Calculated properties

## ZrO2:Mg (Pca2₁, 6.25% cation-site substitution, 3.12% of O sites vacant for charge balance), Zr30Mg2O62 SQS supercell, one configuration, matched to the polar phase's (001) plane at -2% biaxial strain, own lowest-energy orientation
r²SCAN results
remark: not checked against measurements
min(a_pc, b_pc, c_pc): 4.976 Å
intermediate pseudocubic lattice parameter: 5.152 Å
longest pseudocubic axis: 5.290 Å

## polar orthorhombic Hf0.5Zr0.5O2(111) thin film (space group Pca2_1) with rhodium (111) top and bottom electrodes shorted together, 6 cation planes thick, ordered alloy, fcc Rh strained to fit the film, abrupt single-domain model, polarization counted from cubic fluorite, polarized from bottom to top, with one O vacancy just above cation plane 1 from the bottom (by its place in the cubic fluorite), on a site that is threefold in the bulk, one per 45 Å², neutral cell, planes counted from the interface that the polarization points away from
r²SCAN+rVV10 results
remark: not checked against measurements; the vacancy moved to another sort of site, and these values are for that one
cation ⟨q_Bader⟩ in cation layer 1: 2.52 e
cation ⟨q_Bader⟩ in cation layer 2: 2.67 e
cation ⟨q_Bader⟩ in cation layer 3: 2.67 e
cation ⟨q_Bader⟩ in cation layer 4: 2.67 e
cation ⟨q_Bader⟩ in cation layer 5: 2.67 e
cation ⟨q_Bader⟩ in cation layer 6: 2.54 e

## h-BN-like ZnO with 25% Be substitution on the cation sublattice, layers constrained to be planar, epitaxially strained to the (0001) plane of the wurtzite phase at +3% biaxial strain, single Zn36Be12O48 SQS
r²SCAN results
remark: the same calculation in HSE06 missed its lab check
calculated E_gap (counting any defect levels): 2.21 eV

## amorphous InGaZnO_x (In/Ga/Zn molar ratio 10/1/1), Zn atom (bonded to 4 O; to 5 O without the defect; 2.61 Å from the defect) at an O vacancy (charge 0; the missing O was bonded to 2 In, 1 Ga and 1 Zn; nearest metals In at 1.4 Å, Ga at 1.7 Å, In at 2.5 Å, Zn at 2.6 Å and In at 3.5 Å)
HSE06 on r²SCAN geometries results
remark: such values missed their lab check; a learned potential made the glass
C_Q (e²qQ/h) of ⁶⁷Zn: -22.3 MHz

## indium phosphide, phosphorus-on-indium antisite defect next to a phosphorus-on-indium antisite defect, most favourable atomic arrangement for each defect charge
DD-r²SCAN results
charge-state transition level (0/2-) referenced to the VBM: 1.29 eV
∂(ε(0/-2) − E_VBM)/∂P: 41 meV/GPa
pressure dependence of the (0/-2) level depth below E_C, d(E_C − E_T)/dP: 47 meV/GPa

## transition state of the gas-phase oxidative addition Rh(EtCp) + CH3OH → RhH(CH3O)(EtCp), triplet pathway
ωB97X-D3(BJ) results
length of the breaking O–H bond: 1.46 Å
O-H Mayer bond order (breaking bond): 0.32
distance between the Rh and O atoms of the bond being made: 2.02 Å
Mayer bond order between the bond-forming Rh and O atoms: 0.53
distance between the Rh and H atoms of the bond being made: 1.59 Å
Mayer bond order between the bond-forming Rh and H atoms: 0.63

## HF2⁻/NH4⁺ etching of the Ge-H bond of the GeH2(GeH3)-H cluster (model for Ge) in water, direct reaction with 1 M pre-associated etchant without forming an adduct, 3 extra explicit solvent waters
ωB97M-V/C-PCM//B3LYP-D4 results
remark: this method missed its lab check; the change with temperature is unreliable; ωB97M-V's barriers for Ge and SiGe are far above those from measured etch rates
log10(k_Eyring/s⁻¹) per bond at 80 °C with 1 mol/L pre-associated etchant: -8.5

## hydroxylated m-HfO2(-111) slab with 2.3 singly coordinated and 2.3 bridge-bonded OH groups per nm² of surface, N atom (in C12H29N3Ta; bonded to 2 C and Ta, and to Hf of the surface) of the adsorbed product of the step O-H* + Ta(NtBu)(NEt2)3 → O-Ta(NtBu)(NEt2)2* + HNEt2, surface concentration Γ = 0.76 nm⁻²
r²SCAN+rVV10 results
remark: the product may have lower forms
shortest N–C bond: 1.48 Å
d_max(N–C): 1.49 Å
internuclear distance of the nitrogen-tantalum bond: 2.09 Å
bond length between adsorbate N and surface Hf: 2.66 Å
height above the topmost non-hydrogen atom of the adsorbate-free surface: 0.8 Å

## adsorbate-free Mo(110) surface, ordered monolayer of the carboxylic acid C12H22O2 (R-COOH → RCOO* + ½ H2, R = undec-10-enyl), surface density 4.09 molecules per nm², 2 in each cell
BEEF-vdW on rev-vdW-DF2 geometries results
remark: not checked against measurements; a carboxylate has bent over, and binds through its carbon too
ΔE_rxn per molecule (vs uncoated surface + gas, negative if favourable): -2.34 eV

## P_In point defect close to the Al2O3/InP(001) interface, In-terminated on the InP side, site 0.9 Å inside InP from interface 1, where the upper (001) face of InP, terminated by cations, meets Al2O3, with 2 O and 2 P nearest neighbours
HSE results
remark: one site in one model; includes a wider rearrangement of the stack; not converged with the cell's size; a charge may be bound only by the small cell; this method missed its lab check
effective correlation energy U_eff at charge state 0: 0.97 eV

## shorted MIM capacitor with a wurtzite Ga0.67Sc0.33N(0001) dielectric and Cu(111) electrodes, 8 cation layers, cation-ordered alloy with the minority species in zigzag chains, face-centered cubic Cu strained into lattice match with the film, sharp-interface monodomain model, layers indexed from the interface at the tail of P
r²SCAN+rVV10 results
remark: not checked against measurements
polar cation–anion offset (out of plane, cation plane no. 7): 0.57 Å
polar cation–anion offset (out of plane, cation plane no. 8): 0.64 Å

## amorphous Ga2O3, Ga atom (bonded to 5 O; 2.83 Å from the defect) at interstitial H (charge -1; as H on metal; nearest metals Ga at 1.6 Å, Ga at 1.8 Å, Ga at 2.8 Å, Ga at 2.8 Å and Ga at 3.0 Å)
r²SCAN results
remark: such values missed their lab check; a learned potential made the glass; usually not the lowest form at this charge; includes a lasting rearrangement of the glass
quadrupole interaction constant C_Q of the ⁷¹Ga nucleus: -13.9 MHz
electric-field-gradient (EFG) asymmetry η: 0.68

## rutile (titanium dioxide), iridium incorporated on the titanium sublattice, charge 0, spin 1/2, about C2h symmetry, nucleus: Ti with 6 O at 1.92 to 1.99 Å, 3.59 Å from the atom with the most spin, mean of 4 alike
PBEsol on HSE06 geometries results
remark: not checked against measurements
quadrupole coupling constant eQV_zz/h for titanium-47: -15.4 MHz

## aqueous cleavage of the Si-As bond of SiF3-AsH2 (a cluster model of arsenic-doped silicon) by HF, 3 additional explicit H₂O, etchant at 1 mol L⁻¹, alternative pathway (associative) rather than the lowest found
ωB97M-V/C-PCM//B3LYP-D4 results
remark: this method missed its lab check; a structure keeps a stray imaginary mode
effective activation Gibbs energy at 25 °C (maximum rise above the lowest preceding minimum, reactants included): 58.2 kJ mol⁻¹

## bare GaN(10-10), ordered monolayer of the phosphonic acid C11H26NO3P (R-PO(OH)2 → RPO3H* + H*, R = 11-aminoundecyl, H* on a surface anion), 4.06 molecules per nm², 2 per cell
optB88-vdW on rev-vdW-DF2 geometries results
remark: this kind of calculation missed its lab check; such changes were mostly too negative; protons moved, so the layer isn't quite the equation's product
ΔWF upon coating (vacuum-level offset, band bending not included): 0.29 eV

## Co_5 cluster on the clean α-MoO3(010) surface, energetically preferred flat adsorption geometry
r²SCAN+rVV10 results
remark: an atom lies within the surface; the flat form isn't level
d_min(Co-Co) in the cluster: 2.43 Å
shortest bond length to surface O: 1.80 Å
Σq_Bader over the cluster atoms: 4.23 e
cluster net spin magnetic moment from Hirshfeld analysis: 8.3 μ_B
binding energy of the cluster to the surface, relative to the free cluster in the same frozen geometry (positive if bound): 12.01 eV